Computed values

Compound, Symmetry, Case, Method, Remark, Total spin moment per cell [Bohr magnetons], Highest spin moment of any atom [Bohr magnetons]
ilmenite NiTiO3, -, "substitutional manganese impurity at the titanium site, 25% Mn", r2SCAN, not the ground state, 11, 2.731
RbFeS2, C2/m, "substitutional tellurium impurity at the sulfur site (2-fold site), 1 in 20", MS-B86bl, -, 0.000, 2.934
HgZn4S2Te3, R3m, "neutral sulfur vacancy defect (site 1 of 2), 40-atom cell", PBEsol, doubtful, 0.146, 0.011
MgLa2MnO6, R-3, "substitutional calcium impurity at the magnesium site, 1 in 4", SOGGA, -, 12, 2.676
Li2PbGeCl6, R3, "substitutional zinc impurity at the lithium site (site 1 of 2), 1 in 6", r2SCAN, -, 1, 0.385
InVO4, Cmcm, "Sc substituting for V, 1 in 6", r2SCAN, -, 2, 0.819
CsFe2S3, C2/m, "neutral cesium vacancy defect, 24-atom cell", PBEsol, doubtful, 0.004, 1.640
Sb4STe5, -, "As substituting for Te (site 3 of 3) in a sheet, 1 in 10", r2SCAN, doubtful, 0.334, 0.079
rhombohedral KNbO3, R3m, "substitutional germanium impurity at the niobium site, 1 in 7", r2SCANh, doubtful, 0.500, 0.030
Mg6NiO8, Fm-3m, "neutral interstitial lithium atom, 60-atom cell", r2SCAN, -, 1, 0.839
KNaPtTe2, Cmc21, "substitutional antimony impurity at the tellurium site (7-fold site), 1 in 12", PBEsol, -, 0.991, 0.203
ZnTe, F-43m, "P substituting for Zn, 1 in 16", r2SCAN, -, 1, 0.435
Mg2ZrSnO6, R3, "neutral magnesium vacancy defect (site 1 of 2), 40-atom cell", LAK, -, 2, 0.274
Ag2Al2Se3Te, C2, "substitutional cobalt impurity at the aluminum site, 25% Co", r2SCAN, -, 2.026, 2.187
LiLa2FeO6, R-3, "substitutional gallium impurity at the iron site, 1 in 4", N12, not the ground state, 11, 2.130
Mg4STe3, Pmn21, "As substituting for S, 1 in 4", MS1, -, 0.999, 0.294
Y2ZnO4, C2/m, "substitutional gallium impurity at the zinc site, 1 in 4", WC, -, 0.999, 0.296
BeP2, C2/c, "Al substituting for P (site 1 of 5), 1 in 16", r2SCAN, -, 0.074, 0.011
orthorhombic SrSnO3, Pnma, "substitutional bismuth impurity at the tin site, 1 in 8", MVS, -, 0.928, 0.230
CsLiCd3O4, Cm, "neutral cadmium vacancy defect (site 3 of 3), 27-atom cell", r2SCAN, -, 2, 0.301
CdAl4P4Se, R3m, "neutral aluminum-on-phosphorus antisite defect (site 1 of 4), 40-atom cell", r2SCAN, doubtful, 0.222, 0.042
CsCaI3, Cmcm, "Se substituting for I (5-fold site), 1 in 18", PBEsol, -, 1, 0.614
RuGaF6, R-3, "neutral interstitial lithium atom, 32-atom cell", PBEsol, -, 3, 0.600
2H β-CuCNS, -, "substitutional hafnium impurity at the copper site, 1 in 8", optB86b-vdW, -, 3, 1.114